Calculations on LiIn2S4 (Fd-3m, #227) (start: r²SCAN) with G0W0 from r²SCAN yield a Z(EF) from r2SCAN-based G0W0 of 0.57, a G0W0/r2SCAN relative band narrowing at EF of 0.00 % and a G0W0 occupied bandwidth (r2SCAN starting point) of 5.44 eV. With G0W0 from r²SCAN, we obtain for ZrNb2C3 (P-3m1, #164) (start: r²SCAN) a Z(EF) from r2SCAN-based G0W0 of 0.74, a G0W0/r2SCAN relative band narrowing at EF of -2 % and a G0W0 occupied bandwidth (r2SCAN starting point) of 7.23 eV. Calculations on D022 TaPt3 (I4/mmm, #139) (start: r²SCAN) with G0W0 from r²SCAN yield a Z(EF) from r2SCAN-based G0W0 of 0.72, a G0W0/r2SCAN relative band narrowing at EF of 8 % and a G0W0 occupied bandwidth (r2SCAN starting point) of 10.59 eV. Calculations on Sr7Zr4Nb4O24 (R3, #146) (start: r²SCAN) with G0W0 from r²SCAN yield a Z(EF) from r2SCAN-based G0W0 of 0.57, a G0W0/r2SCAN relative band narrowing at EF of 8 % and a G0W0 occupied bandwidth (r2SCAN starting point) of 0.28 eV.